| formula | space group | case | functional | remark | result |
|---|---|---|---|---|---|
| zirconium titanium sulfide ZrTiS₆ | Pm, #6 | strained +5.4% in shear between [010] and [001] | PET-OMat-S+D3(BJ) (machine-learned potential) | - | lowest zone-centre optic mode frequency (negative when imaginary) 72.63 cm⁻¹ |
| Ba3 S1 Se2 | Immm, #71 | - | r2SCAN meta-GGA | - | incompressibility 41 GPa |
| thallium gallium aluminum arsenide TlGa₂AlAs₄ | I4̄2m, #121 | - | HSE06 hybrid DFT | - | theoretical energy gap 0.9 eV |
| As2 Ga1 In2 Sb1 | P3m1, #156 | uniaxial strain ∥ [0001]: +1.6%, transverse dimensions constant | HSE06 hybrid DFT | - | density of states within about 0.2 eV of the Fermi energy 0.038 states/eV per atom |
| zinc titanium nitride | I4̄2d, #122 | - | DFT (PBEsol) | - | static k value 15 |
| InGaN2 | Pmn21 | - | r2SCAN meta-GGA | - | lowest zone-centre optic mode frequency (negative when imaginary) 98.78 cm⁻¹; average lattice thermal conductivity at 300 K 66.57 W/mK; lattice thermal conductivity (κ_xx + κ_yy + κ_zz)/3 at 300 K with one isotope per element 70.51 W/mK |
| ruthenium rhodium gallium germanide RuRhGaGe | F4̄3m, #216 | - | DFT (PBEsol) | - | density of states within about 0.2 eV of the Fermi energy 0.262 states/eV per atom; average v_F 3.892 10⁵ m/s; VRH shear modulus G 70.25 GPa; isotropic Young's modulus in the Voigt–Reuss–Hill (VRH) scheme 190.5 GPa; C11 343.1 GPa; C12 159.5 GPa |
| Br5 Cs2 I1 Ti1 | I4mm, #107 | under biaxial strain of -0.5% in the (110) plane | r2SCAN meta-GGA | - | lowest zone-centre optic mode frequency (negative when imaginary) 29.96 cm⁻¹; mean clamped-ion dielectric constant 3.767; isotropically averaged refractive index n(λ → ∞) 1.941 |
| barium lanthanum oxide Ba₃La₄O₉ | R3̄, #148 | - | MACE-MPA-0 (machine-learned potential) | - | lowest zone-centre optic mode frequency (negative when imaginary) -182.0 cm⁻¹ |
| Cd1 Na2 Se2 Si1 Te2 | C2, #5 | - | DFT (PBEsol) | - | CBM effective mass 0.15 m_e |
| Ba2Zn2GeSn | P-6m2 | - | r2SCAN meta-GGA | - | density of states within about 0.2 eV of the Fermi energy 0.227 states/eV per atom; ħω_p (directional average) 1.928 eV; intraband plasma energy for polarisation parallel to the basal plane 2.254 eV; ⟨ρλ⟩ (orientational average) 65.47 10⁻¹⁶ Ω m²; product of resistivity and electron mean free path in the ab plane 50.25 10⁻¹⁶ Ω m²; ρλ product along [001] 166.1 10⁻¹⁶ Ω m² |
| intermetallic Cu₄PtAl₅ | P4/mmm, #123 | - | HSE06 hybrid DFT | - | density of states within about 0.2 eV of the Fermi energy 0.187 states/eV per atom |
| As1 K2 P1 Sr2 | P4̄m2, #115 | - | r2SCAN meta-GGA | - | CBM effective mass 0.25 m_e |
| barium silver phosphide BaAgP | Cmcm, #63 | - | SCAN0 | - | theoretical energy gap 1.5 eV |
| intermetallic TiNi₄Al₅ | P4/mmm, #123 | - | r2SCAN meta-GGA | - | average volume per atom 13 Å3/atom |
| W2S3Te | P3m1 | -2% uniaxial strain along [11-20] | r²SCAN+rVV10 | - | elastic strain energy 5.615 meV/atom; longitudinal stress in uniaxial tension (+) or compression (−) -4.661 GPa |
| Ni5GeAs | P4/mmm | - | BEEF-vdW | - | theoretical energy gap 0.0 eV |
| GdSeF | P4/nmm | - | r²SCAN+SOC | - | net spin moment 2.3 μB/atom |
| Mg3 Pb1 S1 Se3 | Pmm2, #25 | - | DFT (PBEsol) | - | formation energy per atom -1.0 eV atom⁻¹ |
| L12 AuCu3 | Pm-3m | - | DFT-LDA | - | lowest zone-centre optic mode frequency (negative when imaginary) 127.6 cm⁻¹ |
| As2 S6 Ti1 | R3, #146 | ε_biax = +1.5% in the (0001) plane, all other strains zero | HSE06+D3 | - | lowest zone-centre optic mode frequency (negative when imaginary) 96.12 cm⁻¹ |
| AgAlSiSe4 | I-4 | -1% uniaxial strain along [001] | PET-OMAD-S (machine-learned potential) | - | elastic strain energy 0.240 meV/atom; longitudinal stress in uniaxial tension (+) or compression (−) -0.329 GPa |
| intermetallic MnIn | P6/mmm, #191 | - | AM05 | - | formation energy per atom 0.3 eV atom⁻¹ |
| rhombohedral double perovskite Ba₂BiSbO₆ | - | constrained to the Sr₂BiSbO₆ lattice | DFT (PBEsol) | without LO-TO splitting | top zone-centre optical mode 713 cm⁻¹ |